Calculated properties

dihafnium silicide in #140, substitutional Hf on the Si sublattice paired with a single Si vacancy
functional: r²SCAN
remark: not checked against measurements
migration volume along c: 6.0 Å³
Vineyard attempt frequency along c: 93 THz
modulus of the saddle-point imaginary phonon frequency for c-axis migration: 5.6 THz

Mo₃Al₈ in #12, Moᵢ, β = 101°
functional: r²SCAN
remark: not checked against measurements; its lowest form is Mo on Al's site plus Al interstitial; a lower path may exist
a-axis migration volume: 5.9 Å³
harmonic transition state theory (hTST) attempt frequency for jumps along a: 1.0 THz
magnitude of the imaginary frequency at the saddle point for migration along a: 3.1 THz

dinickel silicide in #62, Niᵢ
functional: r²SCAN
remark: not checked against measurements
migration volume along c: 1.1 Å³
Vineyard attempt frequency along c: 1.9 THz
modulus of the saddle-point imaginary phonon frequency for c-axis migration: 0.9 THz

rhodium monosilicide in #62, substitutional Si on the Rh sublattice paired with a single Rh vacancy
functional: r²SCAN
remark: not checked against measurements; a lower path may exist
migration volume ΔV_m along [010]: 8.7 Å³
effective attempt frequency ν* from the Vineyard formula, b direction: 0.75 THz
absolute value of the imaginary vibrational frequency of the transition state for the hop along b: 2.6 THz

palladium monosilicide in #62, V_Si
functional: r²SCAN
remark: not checked against measurements
a-axis migration volume: 4.8 Å³
harmonic transition state theory (hTST) attempt frequency for jumps along a: 6.0 THz
magnitude of the imaginary frequency at the saddle point for migration along a: 2.7 THz

pentatungsten trisilicide in #140, V_W
functional: r²SCAN
remark: not checked against measurements
saddle-point volume minus initial-state volume for a basal-plane jump: 10.7 Å³
Vineyard attempt frequency in the basal plane: 3.3 THz
unstable-mode frequency (magnitude) at the saddle point for a jump in the ab plane: 1.2 THz

calcium disilicide in #166, substitutional Ca on the Si sublattice paired with a single Si vacancy
functional: r²SCAN
remark: not checked against measurements; a lower path may exist
saddle-point volume minus initial-state volume for a basal-plane jump: -0.8 Å³
Vineyard attempt frequency in the basal plane: 280 THz
unstable-mode frequency (magnitude) at the saddle point for a jump in the ab plane: 1.4 THz

titanium trialuminide in #139, substitutional Ti on the Al sublattice paired with a single Al vacancy, D0_22 structure
functional: r²SCAN
remark: not checked against measurements; its lowest form is Ti vacancy plus 2 × Ti on Al's site; uses lower magnetic states in which it wasn't relaxed
saddle-point volume minus initial-state volume for a basal-plane jump: 4.6 Å³
Vineyard attempt frequency in the basal plane: 9.4 THz
unstable-mode frequency (magnitude) at the saddle point for a jump in the ab plane: 4.7 THz